DFT results

Within r2SCAN+rVV10, a WSe₂ multilayer of 6 layers in AbA CaC AbA CaC AbA BcB order (bottom-up stacking notation, uppercase anions) (remark: not checked against measurements) is found to have a share of the valence band maximum on layer 6 from the bottom of 7 %, a conduction band minimum relative to the vacuum above (at 0.56 of the way from Γ to K) of -3.896 eV, a share of the conduction band minimum on layer 1 from the bottom of 6 %, a share of the conduction band minimum on layer 2 from the bottom of 22 %, a share of the conduction band minimum on layer 3 from the bottom of 26 % and a share of the conduction band minimum on layer 4 from the bottom of 30 %.

Within r2SCAN+rVV10, 6-layer WS₂ with the layer registry AbA/BcB/AbA/CaC/AbA/BcB (bottom-up stacking notation, uppercase anions) (remark: not checked against measurements) is found to have a share of the valence band maximum on layer 6 from the bottom of 3 %, a conduction band minimum relative to the vacuum above (at 0.53 of the way from Γ to K) of -4.135 eV, a share of the conduction band minimum on layer 1 from the bottom of 3 %, a share of the conduction band minimum on layer 2 from the bottom of 9 %, a share of the conduction band minimum on layer 3 from the bottom of 24 % and a share of the conduction band minimum on layer 4 from the bottom of 40 %.

Within r2SCAN+rVV10, 6-layer MoS₂ stacked AbA BcB CaC BcB CaC AbA from bottom to top (bottom-up stacking notation, uppercase anions) (remark: not checked against measurements) is found to have a share of the valence band maximum on layer 6 from the bottom of 7 %, a conduction band minimum relative to the vacuum above (at K) of -4.550 eV, a share of the conduction band minimum on layer 1 from the bottom of 100 %, a share of the conduction band minimum on layer 2 from the bottom of 0.00 %, a share of the conduction band minimum on layer 3 from the bottom of 0.00 % and a share of the conduction band minimum on layer 4 from the bottom of 0.00 %.